Simulation summary

C2H6 adsorbate on hydroxylated monoclinic HfO2(-111) with surface densities of 2.3 nm⁻² terminal OH, 2.3 nm⁻² bridging OH and 2.3 nm⁻² H2O, molecular adsorption, coverage 0.76 nm⁻² / r²SCAN+rVV10 / deformation energy of the surface 0.02 eV / deformation energy of the adsorbate 0.01 eV / interaction energy of the deformed adsorbate and surface -0.42 eV / nonlocal dispersion term of the adsorption energy -0.23 eV
CO adsorbate on a hydroxylated monoclinic ZrO2(-111) surface with a bridging OH coverage of 4.5 per nm², molecular adsorption, coverage 0.75 nm⁻² / HSE06-D3//r²SCAN+rVV10 (remark: not checked against measurements) / adsorption energy (negative if bound) -0.49 eV